First-principles data

Formula  Space group  Functional  Average volume per atom [A^3/atom]
C10H14CuIS2  C2/m  r²SCAN+rVV10  11.3